DFT results

As dangling bond (back-bonded to two Ga) near the Al2O3/As-terminated GaAs(001) interface, 0.7 Å into the GaAs from interface 1, the upper As-terminated (001) face of GaAs against Al2O3, total charge 0, reaction: among the atoms of As• + HCl, a step that breaks Cl-H and forms As-H and Al-Cl by LC-ωPBE (remark: one path at one site in one model; a more direct path may be much lower; not checked against measurements) → energy at the top of the minimum-energy path relative to the unreacted neutral dangling bond and isolated HCl 0.80 eV
(Be, Si)-codoped AlN in the rocksalt structure (8.33% and 8.33% of cation sites, respectively), stress-free, one quasi-random Al40Be4Si4N48 cell by HSE06 on r2SCAN+rVV10 geometries (remark: this method missed its lab check) → theoretical energy gap (counting any defect levels) 5.2 eV